DFT results

formula  symmetry  system  method  remark  p-orbital spin population in the atom's PAW sphere [electrons]
monoclinic HfO$_{2}$  P2$_{1}$/c  vanadium substitutional on hafnium, charge 0, spin 1/2, about C1 symmetry, nucleus: O with 1 V at 2.08 Å and 3 Hf at 2.15 to 2.25 Å, 2.08 Å from the atom with the most spin  HSE06 hybrid DFT  -  -0.010
alpha-quartz SiO$_{2}$  -  defect pair of a missing silicon atom and a sulfur substitutional on oxygen, charge +1, spin 1/2, about C1 symmetry, nucleus: O with 2 Si at 1.61 to 1.62 Å, 3.5 Å from the atom with the most spin  HSE06 hybrid DFT  this charge is never the stable one  0.003
α-Al$_{2}$O$_{3}$  R$\bar{3}$c  defect pair of a zinc substitutional on aluminum and a calcium substitutional on aluminum, charge -1, spin 1/2, about C1 symmetry, nucleus: O with 4 Al at 1.85 to 1.98 Å, 2.58 Å from the atom with the most spin  HSE06 hybrid DFT  -  0.023